Computed values

At the r2SCAN+rVV10 level, Na₂Te₆Ti₂U (C2/m) shows a DOS at E_F of 0.31 per eV per atom.
At the r2SCAN+rVV10 level, Cl₆RbTa (R3̄m) shows a heat of formation of -1.88 eV per atom. In the lab, Cl6RbTa (phase not stated) shows a formation enthalpy of -1.767 eV/atom (single crystal, 298 K).